DFT results

1. HBr adsorbate on a fluorinated m-HfO2(-111) slab, 18.3 F atoms/nm², molecular adsorption, coverage 0.76 nm⁻²: r²SCAN+rVV10 (remark: the surface is metastable, as it has a lower form) shortest Br_ads–Hf_surf bond distance 3.38 angstrom, largest change in Br-H bond length on adsorption 0.006 angstrom